DFT results

| Compound | Symmetry | Case | Theory | Remark | Result |
|---|---|---|---|---|---|
| Au3 Ga6 Sr2 | P-62m | - | r2SCAN meta-GGA | - | near-Fermi-level density of states (DOS, window half-width ≈ 0.4 eV) 0.379 states/eV per atom |
| ordered Cs0.5Rb0.5H | P4/mmm | neutral antisite Rb on the Cs sublattice (Rb_Cs), calculated in a cell of 32 atoms | r2SCAN meta-GGA | - | avg. 1NN radial relaxation around the defect (+ outward, − inward) -0.060 Å; displacement d_max of the most displaced host atom 0.060 Å |
| Mo1 V11 (001) | Immm | 6.3 Å slab | DFT-LDA | - | near-Fermi-level density of states (DOS, window half-width ≈ 0.2 eV) 1.608 states/eV per atom |
| F6 Ge1 Tl2 | Fm-3m | - | PET-MAD-S 1.6 (machine-learned potential) | - | lowest zone-center optical phonon frequency (negative if imaginary) 46.87 1/cm |
| Hg2 Se1 Te5 Zn4 | P3m1 | neutral Te-site vacancy (V_Te) (site 3 of 5), calculated in a cell of 36 atoms | DFT (PBEsol) | doubtful: the cell, or its vacuum, may be too small for this result | total spin magnetic moment of the cell 0.186 μ_B; largest local spin magnetic moment μ_spin 0.034 μ_B |
| Ga5 Y1 Zn1 | P4/mmm | Sn-for-Ga substitution (Sn_Ga) (11-fold site), sublattice concentration 1/20 | DFT (PBEsol) | - | near-Fermi-level density of states (DOS, window half-width ≈ 0.4 eV) 0.361 states/eV per atom |
| Al2 B1 Ir6 (111) | Fm-3m | 13.6 Å slab | r2SCAN meta-GGA | - | surface energy γ 2.37 J/m² |
| Cd3 Mg1 Se1 Te5 Zn2 | Cm | - | HSE06 hybrid DFT | - | calculated energy gap 1.56 eV |